Simulation summary

compound; case; functional; remark; log10 of the rate constant in cm³ molecule⁻¹ s⁻¹ (100 °C, high-pressure limit); log10 of the rate constant in cm³ molecule⁻¹ s⁻¹ (200 °C, high-pressure limit); log10 of the rate constant in cm³ molecule⁻¹ s⁻¹ (300 °C, high-pressure limit); log10 of the rate constant in cm³ molecule⁻¹ s⁻¹ (400 °C, high-pressure limit)
the gas-phase abstraction Ru(chd)(CO)3 + OH → Ru(cyclo[CH2CHCHCHCHCH])(CO)3 + H2O; chd: 1,3-cyclohexadiene; transition-state theory with Eckart tunneling on PBE0-D3(BJ)//ωB97X-D3(BJ); "not checked against measurements; overstated, as the saddle lies below the reactants"; -10.3; -10.7; -11.0; -11.2
bimolecular gas-phase abstraction step H + B(CH₃)₃ → B(CH₂)(CH₃)₂ + H₂; -; transition-state theory with Eckart tunneling on PW6B95-D3(BJ)//ωB97X-D3(BJ); -; -12.4; -11.9; -11.6; -11.3